Relaxed structures from a DFT study of Si on As's site at the As core of the Lomer edge dislocation in GaAs (F-43m)

They can include metastable forms and reference structures, such as a clean host or a free molecule. Learned potentials proposed many of the starting structures, and made any amorphous part.

The defect in the dipole's cell (As279Ga280Si, charge +1), relaxed in r2SCAN:
560
Lattice="19.9079 -20.1493 -2.0116 19.9108 20.1493 1.9971 0 0 16.0337" pbc="T T T"
Ga 19.951 -18.003 -0.011
As 22.045 -16.565 -0.013
As 18.075 -16.507 -0.012
Ga 24.444 -12.284 -0.013
Ga 20.452 -12.249 -0.012
Ga 16.555 -12.14 -0.011
Ga 12.636 -11.976 -0.008
As 26.517 -10.885 -0.012
As 18.54 -10.753 -0.011
As 22.463 -10.813 -0.013
As 10.617 -10.669 -0.006
As 14.643 -10.675 -0.011
Ga 8.621 -6.672 -0.001
Ga 12.603 -6.673 -0.01
Ga 16.511 -6.562 -0.011
Ga 20.381 -6.476 -0.011
Ga 24.393 -6.461 -0.011
Ga 28.547 -6.323 -0.012
Ga 32.508 -6.323 -0.012
As 10.616 -5.365 -0.004
As 6.716 -5.225 -0.001
As 14.512 -5.224 -0.007
As 18.365 -5.035 -0.009
As 22.323 -5.026 -0.01
As 26.365 -4.985 -0.011
As 34.688 -4.986 -0.013
Si 30.527 -4.863 -0.011
Ga 9.39 -1.243 -0.006
Ga 11.825 -1.246 -0.002
Ga 5.545 -0.823 -0.003
Ga 15.677 -0.823 -0.006
Ga 1.534 -0.741 -0.002
Ga 19.696 -0.742 -0.007
Ga 23.735 -0.699 -0.009
Ga 37.319 -0.698 -0.016
Ga 27.822 -0.64 -0.011
Ga 33.235 -0.639 -0.013
Ga 30.526 -3.424 1.934
As 19.55 -19.401 1.994
Ga 18.297 -15.094 1.992
Ga 22.264 -15.142 1.991
As 20.333 -13.672 1.991
As 24.351 -13.741 1.99
As 16.478 -13.516 1.994
Ga 18.546 -9.36 1.993
Ga 22.472 -9.367 1.992
Ga 26.518 -9.391 1.994
Ga 30.526 -9.389 1.994
Ga 10.615 -9.328 1.998
Ga 14.638 -9.33 1.993
As 8.605 -8.014 2.003
As 12.629 -8.014 1.995
As 16.589 -7.931 1.994
As 20.482 -7.9 1.993
As 24.474 -7.929 1.99
As 28.51 -7.874 1.977
Ga 10.605 -4.035 1.999
Ga 6.83 -3.864 2.005
Ga 14.388 -3.863 1.995
Ga 18.168 -3.625 1.995
Ga 22.14 -3.595 1.993
Ga 26.232 -3.521 1.982
Ga 34.822 -3.52 1.98
As 8.782 -2.519 1.996
As 12.437 -2.521 2.006
As 5.108 -2.214 2.001
As 16.115 -2.213 1.999
As 20.053 -2.145 1.997
As 24.062 -2.116 1.995
As 36.989 -2.116 1.988
As 28.226 -2.025 1.999
As 32.826 -2.026 1.996
Ga 8.185 1.907 1.998
Ga 13.034 1.904 2.003
Ga 4.056 2.098 2
Ga 17.171 2.095 2
Ga 21.191 2.144 1.998
Ga 25.13 2.204 1.995
Ga 35.926 2.206 1.986
Ga 28.796 2.677 1.99
Ga 32.26 2.677 1.989
As 10.614 3.102 2
As 6.243 3.463 1.997
As 14.985 3.456 2.005
As 19.095 3.579 2.002
As 23.069 3.639 2
As 26.773 3.933 1.994
As 34.282 3.934 1.989
As 30.527 4.278 1.991
Ga 8.607 7.723 2
Ga 12.626 7.723 2.001
Ga 16.696 7.861 2.002
Ga 20.689 7.896 2.001
Ga 24.589 8.008 1.998
Ga 28.509 8.173 1.994
As 10.617 9.246 2
As 14.625 9.262 2.001
As 18.679 9.33 2.002
As 22.603 9.393 2
As 26.503 9.474 1.997
Ga 24.628 13.585 1.999
Ga 16.752 13.686 1.999
Ga 20.761 13.671 1.999
As 18.819 15.122 1.997
As 22.775 15.111 1.997
Ga 19.949 -18.003 3.998
As 22.044 -16.566 3.995
As 18.074 -16.507 3.997
Ga 24.442 -12.287 3.996
Ga 20.451 -12.25 3.996
Ga 16.554 -12.141 3.998
Ga 12.635 -11.976 4
As 26.515 -10.889 3.996
As 18.539 -10.753 3.997
As 22.462 -10.814 3.995
As 10.618 -10.669 4.003
As 14.643 -10.674 3.998
Ga 8.62 -6.672 4.007
Ga 12.604 -6.673 3.999
Ga 16.513 -6.562 3.998
Ga 20.386 -6.477 3.997
Ga 24.396 -6.469 3.994
Ga 28.485 -6.387 3.988
Ga 32.569 -6.387 3.987
As 10.616 -5.366 4.004
As 6.715 -5.225 4.007
As 14.513 -5.224 4.001
As 18.369 -5.036 3.999
As 22.33 -5.027 3.998
As 26.369 -4.976 3.991
As 34.684 -4.977 3.989
As 30.527 -4.852 3.996
Ga 9.39 -1.243 4.003
Ga 11.825 -1.246 4.007
Ga 5.544 -0.824 4.005
Ga 15.677 -0.823 4.003
Ga 1.533 -0.742 4.006
Ga 19.697 -0.742 4.001
Ga 23.736 -0.7 3.998
Ga 37.318 -0.699 3.99
Ga 27.817 -0.628 3.989
Ga 33.24 -0.627 3.984
As 7.742 0.522 4
As 13.482 0.518 4.009
As 3.671 0.695 4.004
As 17.557 0.692 4.005
As 21.59 0.747 4.002
As 25.623 0.824 4.002
As 35.431 0.826 3.993
As 29.283 1.341 3.995
As 31.772 1.341 3.995
Ga 10.615 4.635 4.005
Ga 6.409 4.909 4.002
Ga 14.819 4.904 4.007
Ga 18.874 5.003 4.006
Ga 22.846 5.052 4.003
Ga 26.68 5.304 3.998
Ga 34.375 5.305 3.992
Ga 30.528 5.576 3.995
As 8.584 6.211 4.003
As 12.648 6.21 4.004
As 16.788 6.402 4.007
As 20.809 6.472 4.006
As 24.666 6.632 4.002
As 28.518 6.84 3.998
As 32.537 6.84 3.993
Ga 14.626 10.757 4.006
Ga 18.671 10.779 4.005
Ga 22.596 10.787 4.004
Ga 26.503 10.819 4.002
As 16.669 12.217 4.001
As 20.659 12.246 4.003
As 24.553 12.216 4.002
As 12.634 12.274 3.988
Ga 22.969 16.522 4.001
Ga 19.003 16.554 4
As 21.087 18.003 3.999
As 19.547 -19.402 6.002
Ga 18.297 -15.094 6.001
Ga 22.263 -15.143 6
As 20.333 -13.671 6
As 24.35 -13.743 5.999
As 16.478 -13.516 6.002
Ga 18.546 -9.36 6.001
Ga 22.47 -9.369 6
Ga 26.511 -9.398 6
Ga 10.615 -9.328 6.007
Ga 14.639 -9.33 6.001
As 8.605 -8.014 6.011
As 12.63 -8.014 6.004
As 16.589 -7.931 6.002
As 20.483 -7.9 6.002
As 24.474 -7.93 6
As 28.515 -7.88 5.999
Ga 10.605 -4.035 6.008
Ga 6.829 -3.864 6.013
Ga 14.389 -3.863 6.003
Ga 18.17 -3.626 6.003
Ga 22.144 -3.597 6.002
Ga 26.235 -3.527 5.997
Ga 34.82 -3.527 5.995
Ga 30.53 -3.379 5.998
As 8.782 -2.52 6.005
As 12.437 -2.521 6.014
As 5.106 -2.215 6.009
As 16.117 -2.213 6.008
As 20.057 -2.146 6.005
As 24.068 -2.117 6.003
As 36.983 -2.117 5.996
As 28.229 -2.023 5.999
As 32.826 -2.022 5.995
Ga 8.185 1.906 6.006
Ga 13.034 1.904 6.011
Ga 4.055 2.097 6.008
Ga 17.172 2.094 6.009
Ga 21.192 2.144 6.006
Ga 25.13 2.205 6.005
Ga 35.926 2.207 5.996
Ga 28.795 2.679 5.998
Ga 32.26 2.679 5.997
As 10.614 3.101 6.008
As 6.242 3.462 6.005
As 14.986 3.455 6.013
As 19.096 3.578 6.011
As 23.069 3.639 6.009
As 26.772 3.935 6.003
As 34.282 3.935 5.998
As 30.527 4.28 6
Ga 8.605 7.719 6.008
Ga 12.628 7.718 6.009
Ga 16.698 7.858 6.011
Ga 20.69 7.895 6.01
Ga 24.589 8.008 6.006
Ga 28.51 8.173 6.002
As 10.617 9.24 6.005
As 14.627 9.258 6.008
As 18.679 9.33 6.009
As 22.603 9.393 6.008
As 26.503 9.474 6.006
Ga 24.626 13.585 6.007
Ga 16.749 13.679 6.005
Ga 20.756 13.67 6.007
As 18.812 15.121 6.004
As 22.772 15.11 6.005
Ga 19.949 -18.004 8.006
As 22.043 -16.567 8.003
As 18.074 -16.507 8.004
Ga 20.451 -12.25 8.004
Ga 24.441 -12.288 8.004
Ga 16.554 -12.14 8.006
Ga 12.635 -11.976 8.009
As 26.516 -10.889 8.005
As 18.539 -10.753 8.006
As 22.462 -10.814 8.004
As 10.617 -10.669 8.011
As 14.643 -10.674 8.006
Ga 8.62 -6.672 8.016
Ga 12.604 -6.673 8.007
Ga 16.513 -6.562 8.006
Ga 20.386 -6.478 8.006
Ga 24.393 -6.472 8.006
Ga 28.477 -6.387 8.005
Ga 32.577 -6.388 8.005
As 10.616 -5.365 8.012
As 6.714 -5.225 8.016
As 14.514 -5.224 8.009
As 18.369 -5.036 8.008
As 22.331 -5.027 8.007
As 26.366 -4.977 8.006
As 34.686 -4.978 8.004
As 30.527 -4.86 8.005
Ga 9.39 -1.243 8.011
Ga 11.825 -1.246 8.015
Ga 5.543 -0.824 8.014
Ga 15.678 -0.824 8.011
Ga 1.531 -0.743 8.014
Ga 19.699 -0.743 8.01
Ga 23.74 -0.702 8.008
Ga 37.314 -0.701 8.001
Ga 27.828 -0.63 8.006
Ga 33.228 -0.629 8.003
As 7.741 0.522 8.009
As 13.482 0.518 8.018
As 3.669 0.694 8.012
As 17.559 0.691 8.014
As 21.593 0.746 8.011
As 25.629 0.821 8.009
As 35.426 0.822 8
As 29.284 1.344 8.005
As 31.771 1.344 8.004
Ga 10.615 4.632 8.013
Ga 6.408 4.907 8.011
Ga 14.82 4.903 8.015
Ga 18.875 5.002 8.014
Ga 22.846 5.053 8.012
Ga 26.681 5.305 8.007
Ga 34.375 5.306 8.002
Ga 30.528 5.577 8.004
As 8.584 6.208 8.011
As 12.648 6.207 8.013
As 16.789 6.401 8.016
As 20.809 6.472 8.014
As 24.666 6.632 8.01
As 28.519 6.841 8.006
As 32.537 6.841 8.002
Ga 10.618 10.743 8.011
Ga 14.633 10.75 8.012
Ga 18.672 10.777 8.013
Ga 22.596 10.786 8.012
Ga 26.503 10.819 8.01
As 16.669 12.217 8.011
As 20.658 12.246 8.011
As 24.553 12.216 8.011
As 12.629 12.269 8.01
Ga 22.966 16.522 8.009
Ga 18.999 16.552 8.008
As 21.083 18.002 8.007
As 19.55 -19.401 10.011
Ga 18.297 -15.095 10.009
Ga 22.263 -15.143 10.008
As 20.333 -13.672 10.008
As 24.35 -13.743 10.007
As 16.478 -13.516 10.011
Ga 18.546 -9.36 10.01
Ga 22.47 -9.369 10.009
Ga 26.511 -9.398 10.01
Ga 10.616 -9.328 10.015
Ga 14.639 -9.33 10.01
As 8.605 -8.014 10.02
As 12.63 -8.014 10.012
As 16.589 -7.93 10.011
As 20.483 -7.9 10.011
As 24.474 -7.93 10.011
As 28.515 -7.88 10.012
Ga 10.605 -4.035 10.016
Ga 6.829 -3.864 10.021
Ga 14.389 -3.863 10.012
Ga 18.17 -3.626 10.012
Ga 22.144 -3.597 10.013
Ga 26.235 -3.527 10.015
Ga 34.82 -3.527 10.013
Ga 30.529 -3.38 10.013
As 8.782 -2.52 10.013
As 12.437 -2.521 10.022
As 5.106 -2.215 10.017
As 16.117 -2.213 10.016
As 20.057 -2.146 10.014
As 24.068 -2.117 10.013
As 36.983 -2.117 10.007
As 28.229 -2.023 10.014
As 32.826 -2.023 10.011
Ga 8.184 1.905 10.014
Ga 13.035 1.903 10.02
Ga 4.054 2.096 10.016
Ga 17.172 2.093 10.017
Ga 21.192 2.143 10.015
Ga 25.13 2.205 10.013
Ga 35.925 2.207 10.004
Ga 28.795 2.679 10.011
Ga 32.26 2.679 10.01
As 10.614 3.1 10.017
As 6.242 3.461 10.014
As 14.986 3.455 10.021
As 19.096 3.578 10.019
As 23.069 3.639 10.016
As 26.772 3.934 10.011
As 34.282 3.935 10.006
As 30.527 4.28 10.008
Ga 8.604 7.715 10.016
Ga 12.629 7.715 10.017
Ga 16.699 7.858 10.019
Ga 20.69 7.895 10.018
Ga 24.589 8.008 10.015
Ga 28.51 8.173 10.011
As 10.617 9.238 10.017
As 14.626 9.258 10.017
As 18.679 9.33 10.018
As 22.603 9.393 10.017
As 26.503 9.474 10.014
Ga 24.626 13.585 10.016
Ga 16.752 13.676 10.016
Ga 20.756 13.67 10.016
As 18.812 15.121 10.014
As 22.771 15.11 10.013
Ga 19.95 -18.003 12.015
As 22.044 -16.565 12.012
As 18.074 -16.507 12.014
Ga 24.442 -12.287 12.011
Ga 20.451 -12.25 12.013
Ga 16.554 -12.141 12.015
Ga 12.635 -11.976 12.017
As 26.515 -10.889 12.014
As 18.539 -10.753 12.014
As 22.462 -10.814 12.013
As 10.617 -10.669 12.02
As 14.643 -10.675 12.014
Ga 8.62 -6.672 12.024
Ga 12.604 -6.673 12.015
Ga 16.513 -6.562 12.015
Ga 20.386 -6.477 12.015
Ga 24.396 -6.469 12.017
Ga 28.486 -6.386 12.023
Ga 32.569 -6.387 12.022
As 10.616 -5.365 12.021
As 6.714 -5.225 12.024
As 14.513 -5.224 12.018
As 18.369 -5.036 12.017
As 22.33 -5.027 12.017
As 26.369 -4.976 12.02
As 34.684 -4.977 12.018
As 30.527 -4.851 12.015
Ga 9.39 -1.243 12.019
Ga 11.825 -1.246 12.023
Ga 5.544 -0.824 12.022
Ga 15.677 -0.823 12.019
Ga 1.533 -0.742 12.023
Ga 19.697 -0.742 12.018
Ga 23.736 -0.7 12.018
Ga 37.318 -0.699 12.012
Ga 27.817 -0.628 12.024
Ga 33.239 -0.627 12.021
As 7.742 0.522 12.018
As 13.482 0.518 12.026
As 3.671 0.695 12.02
As 17.557 0.692 12.022
As 21.59 0.747 12.019
As 25.624 0.824 12.016
As 35.431 0.826 12.007
As 29.283 1.341 12.014
As 31.771 1.341 12.013
Ga 10.615 4.632 12.021
Ga 6.408 4.907 12.019
Ga 14.82 4.903 12.024
Ga 18.875 5.002 12.022
Ga 22.846 5.052 12.02
Ga 26.68 5.304 12.016
Ga 34.375 5.305 12.011
Ga 30.528 5.576 12.014
As 8.584 6.208 12.021
As 12.648 6.207 12.022
As 16.789 6.401 12.024
As 20.809 6.472 12.023
As 24.666 6.632 12.019
As 28.518 6.84 12.015
As 32.537 6.84 12.011
Ga 10.618 10.743 12.022
Ga 14.633 10.75 12.022
Ga 18.672 10.777 12.023
Ga 22.596 10.786 12.021
Ga 26.503 10.819 12.019
As 16.669 12.217 12.022
As 20.658 12.246 12.02
As 24.553 12.216 12.019
As 12.629 12.268 12.023
Ga 22.966 16.522 12.018
Ga 18.999 16.552 12.019
As 21.083 18.002 12.016
As 19.551 -19.4 14.019
Ga 18.297 -15.094 14.018
Ga 22.265 -15.142 14.017
As 20.333 -13.672 14.017
As 24.351 -13.741 14.016
As 16.478 -13.516 14.019
Ga 18.546 -9.36 14.018
Ga 22.472 -9.367 14.017
Ga 26.518 -9.391 14.016
Ga 30.526 -9.389 14.017
Ga 10.615 -9.328 14.023
Ga 14.638 -9.33 14.018
As 8.605 -8.014 14.028
As 12.629 -8.014 14.02
As 16.589 -7.931 14.019
As 20.482 -7.9 14.019
As 24.474 -7.929 14.02
As 28.51 -7.874 14.033
Ga 10.605 -4.035 14.024
Ga 6.83 -3.864 14.03
Ga 14.388 -3.863 14.02
Ga 18.168 -3.625 14.02
Ga 22.14 -3.595 14.021
Ga 26.232 -3.52 14.03
Ga 34.823 -3.521 14.028
As 8.782 -2.519 14.021
As 12.437 -2.521 14.031
As 5.108 -2.214 14.026
As 16.115 -2.213 14.025
As 20.053 -2.145 14.022
As 24.062 -2.116 14.021
As 36.989 -2.116 14.015
As 28.227 -2.026 14.014
As 32.828 -2.025 14.011
Ga 8.185 1.906 14.023
Ga 13.034 1.904 14.028
Ga 4.055 2.097 14.025
Ga 17.171 2.094 14.026
Ga 21.191 2.144 14.024
Ga 25.13 2.204 14.023
Ga 35.926 2.206 14.014
Ga 28.796 2.676 14.02
Ga 32.26 2.677 14.019
As 10.614 3.102 14.026
As 6.242 3.462 14.023
As 14.985 3.456 14.03
As 19.095 3.579 14.028
As 23.069 3.639 14.025
As 26.773 3.933 14.02
As 34.282 3.934 14.015
As 30.527 4.278 14.018
Ga 8.605 7.719 14.025
Ga 12.628 7.718 14.025
Ga 16.698 7.858 14.027
Ga 20.69 7.895 14.026
Ga 24.589 8.007 14.023
Ga 28.51 8.173 14.019
As 10.617 9.241 14.028
As 14.627 9.258 14.027
As 18.679 9.33 14.027
As 22.603 9.393 14.025
As 26.503 9.474 14.023
Ga 24.626 13.585 14.024
Ga 16.749 13.679 14.027
Ga 20.756 13.67 14.025
As 18.812 15.121 14.024
As 22.772 15.11 14.022
Ga 30.531 -3.423 14.077
As 7.743 0.523 16.026
As 13.481 0.518 16.035
As 3.672 0.695 16.029
As 17.557 0.692 16.031
As 21.589 0.747 16.028
As 25.626 0.821 16.026
As 35.429 0.823 16.017
As 29.283 1.336 16.021
As 31.772 1.337 16.02
Ga 10.615 4.635 16.03
Ga 6.409 4.909 16.027
Ga 14.819 4.905 16.032
Ga 18.874 5.003 16.031
Ga 22.846 5.052 16.029
Ga 26.68 5.304 16.024
Ga 34.375 5.305 16.018
Ga 30.528 5.577 16.021
As 8.584 6.211 16.03
As 12.647 6.21 16.031
As 16.788 6.402 16.033
As 20.808 6.472 16.031
As 24.666 6.632 16.027
As 28.518 6.84 16.023
As 32.537 6.841 16.019
Ga 14.626 10.757 16.028
Ga 18.671 10.779 16.03
Ga 22.596 10.787 16.029
Ga 26.503 10.819 16.027
As 16.669 12.217 16.031
As 20.659 12.246 16.029
As 24.553 12.216 16.028
As 12.634 12.275 16.045
Ga 22.969 16.523 16.026
Ga 19.003 16.554 16.028
As 21.086 18.003 16.024
